DFT results

Compound & Space group & Functional & Elastic constant C44 [GPa] & Poisson's ratio (Hill average) & Longitudinal speed of sound in a polycrystal [km/s] & Transverse speed of sound in a polycrystal [km/s] & Elastic Debye temperature [K] \\
\hline
WTa$_8$ & I4/mmm & PET-MAD-S 1.6 (machine-learned potential) & 53.34 & 0.371 & 3.428 & 1.554 & 199.7 \\
CoTa$_5$Si$_2$ & P$\bar{4}$m2 & PET-OMat-S (machine-learned potential) & 54.71 & 0.312 & 4.765 & 2.490 & 329.7 \\